DFT results

baddeleyite-type hafnium oxide, Ti$_{Hf}$–F$_{O}$ center, charge -1, spin 1, on the O site with 3 Hf at a mean 2.08 Å, about C1 symmetry, nucleus: Hf with 7 O at 2.06 to 2.25 Å, 4.0 Å from the atom with the most spin by DFT-HSE06 (remark: hardly checked against measurements for such a metal; the isotropic part lacks core polarization) => Hf-177 isotropic HFCC 2.53 MHz, ¹⁷⁷Hf anisotropic hyperfine parameter b (A∥ = a + 2b) 0.21 MHz